Computed values

rigid-ion Morse (force field) run on monoclinic ordered Mg₂Zr₀.₅Ti₀.₅O₄ (C2/m, #12), uniaxially strained by +1.5% along [001] finished: atomic volume = 11.6 Å3/atom
LDA run on trigonal TiSi₅C₆ (P3m1, #156) finished: calculated energy band gap = 0.88 eV
rSCAN run on orthorhombic La₂HgPbSi₂ (lanthanum mercury lead silicide) (Imm2, #44) finished: calculated energy band gap = 0.00 eV
MACE-MPA-0 (machine-learned potential) run on CdZn3SeTe3 (P3m1) finished: E_f = -0.50 eV per atom
r2SCAN run on Al3P2As (I-4m2) (remark: without LO-TO splitting) finished: maximum zone-center phonon frequency (no LO-TO splitting) = 449 1/cm
PBEsol run on orthorhombic Nb₃VO₈ (niobium vanadium oxide) (Cmmm, #65), uniaxially strained by -2% along [010] (remark: not the ground state; doubtful: the result may have an error that comes from the set-up or the analysis) finished: largest local magnetic moment (spin contribution) = 1.440 μB
PBE0@PBE run on GaTe, sheet finished: calculated energy band gap = 2.81 eV
r2SCAN run on MgSnS₂ (magnesium tin sulfide), two-dimensional (2D) nanosheet finished: harmonic average of the effective mass of holes over crystal directions = 1.538 m_0
PBEsol run on tetragonal Bi₂CuO₄ (bismuth copper oxide) (I4/mmm, #139) (remark: doubtful) finished: N(E) within ~0.2 eV of EF = 0.226 states/eV per atom
SCAN run on tetragonal Pb₂HfSnO₆ (lead hafnium tin oxide) (P4mm, #99) finished: calculated energy band gap = 2.77 eV
PBE run on tetragonal Sr₂ZrSnO₆ (strontium zirconium tin oxide) (P4/mmm, #123) finished: E_f = -2.74 eV per atom
PBEsol run on EuSnSb2 (P3m1) finished: magnetic moment per atom = 1.70 Bohr magnetons per atom